Compound	Symmetry	System	Method	Result	observed
strontium titanium oxide (SrTiO3)	R-3	-	PBEsol	lowest zone-center optical phonon frequency (negative if imaginary) 134.0 cm⁻¹; mean clamped-ion dielectric constant 4.681; long-wavelength refractive index n∞ averaged over polarisation directions 2.164; Δn (ne − no) -0.214	SrTiO3 (Pm-3m): refractive index = 2.409 (single crystal, at 589 nm); SrTiO3 (perovskite, Pm-3m): electronic permittivity = 5.2; SrTiO3 (phase not stated): size of the birefringence = 0.001 (single crystal, 99% 18O-substituted, ferroelectric, approximate low-temperature maximum, zero field, rotating analyzer)
B2 PdCu	Pm-3m	-1.5% biaxial strain in the (111) plane, other dimensions held	LDA	lowest zone-center optical phonon frequency (negative if imaginary) 235.7 cm⁻¹	-
CdMgSSe	P3m1	+2% biaxial strain in the (0001) plane	r²SCAN	lowest zone-center optical phonon frequency (negative if imaginary) 29.08 cm⁻¹; mean clamped-ion dielectric constant 4.836; long-wavelength refractive index n∞ averaged over polarisation directions 2.199	-
Zr3ZnN	Pmmm	-	PBEsol	lowest zone-center optical phonon frequency (negative if imaginary) 99.40 cm⁻¹	-
CoTiSi	P4/nmm	-	HSE06	lowest zone-center optical phonon frequency (negative if imaginary) 177.0 cm⁻¹	-
magnesium metastannate (MgSnO3)	R32	-	PBEsol	lowest zone-center optical phonon frequency (negative if imaginary) 193.9 cm⁻¹; isotropic average of the lattice thermal conductivity tensor at 300 K 11.69 W/(m K); phonon thermal conductivity perpendicular to the c-axis at 300 K 11.28 W/(m K); κL along the c axis at 300 K 12.49 W/(m K); average κL at 300 K (isotopically pure) 11.94 W/(m K)	MgSnO3 (phase not stated): thermal conductivity = 0.0808 W/(cm K) (321.7 K, bulk density 5.18 g/cm3, water absorption 0.26%)
Ta2Si3C5	P3m1	-	r²SCAN	lowest zone-center optical phonon frequency (negative if imaginary) 62.61 cm⁻¹	-
LaYO3	P-3m1	-	r²SCAN	lowest zone-center optical phonon frequency (negative if imaginary) 71.64 cm⁻¹; isotropic average of the lattice thermal conductivity tensor at 300 K 3.223 W/(m K); phonon thermal conductivity perpendicular to the c-axis at 300 K 3.246 W/(m K); κL along the c axis at 300 K 3.175 W/(m K); average κL at 300 K (isotopically pure) 3.224 W/(m K)	-
PdSe2F	C2221	+3% uniaxial strain along [100]	PBEsol	lowest zone-center optical phonon frequency (negative if imaginary) 57.83 cm⁻¹	-
ZrTi2S4Se2	P3m1	on the lattice of Hf2ZrS4Se2	r2SCAN+D3(BJ)	lowest zone-center optical phonon frequency (negative if imaginary) -59.69 cm⁻¹	-
Sn6SiO8	F-43m	at 2.5 GPa	MACE-MPA-0 (machine-learned potential)	lowest zone-center optical phonon frequency (negative if imaginary) 27.40 cm⁻¹	-
GaAl2CuLa	I4mm	+3% biaxial strain in the (001) plane	MACE-MPA-0 (machine-learned potential)	lowest zone-center optical phonon frequency (negative if imaginary) 87.67 cm⁻¹	-
InSnAu2	Fm-3m	-	PET-OMat-S (machine-learned potential)	lowest zone-center optical phonon frequency (negative if imaginary) 48.78 cm⁻¹	-
HfAgCu4	F-43m	-	PBEsol	lowest zone-center optical phonon frequency (negative if imaginary) 116.0 cm⁻¹	-
Au2In2SnSb	R3m	-	r²SCAN	lowest zone-center optical phonon frequency (negative if imaginary) 29.26 cm⁻¹	-
Cd4SSe2Te	Cmmm	-	PBEsol	lowest zone-center optical phonon frequency (negative if imaginary) -30.53 cm⁻¹	-